Simulation summary

- tetragonal MgCaNH (I-4m2, #119): PET-MAD-S 1.6 (machine-learned potential) Voigt–Reuss–Hill shear modulus 54.53 GPa, isotropic Young's modulus in the Voigt–Reuss–Hill (VRH) scheme 130.7 GPa, elastic constant C11 146.4 GPa, elastic constant C12 68.18 GPa, elastic constant C13 31.33 GPa, elastic constant C33 111.1 GPa
- gallium phosphide: HSE06 theoretical lowest direct band-gap energy E_dir 2.348 eV [observed: smallest direct gap 2.78 eV (zincblende, 300 K)]
- monoclinic PtTiS2Se2 (P2/m, #10): PBE+D3(BJ) bulk modulus B 42 GPa
- monoclinic SnAg3P7 (P21/m, #11), +2% (001) biaxial strain: PBEsol theoretical lowest direct band-gap energy E_dir 0.579 eV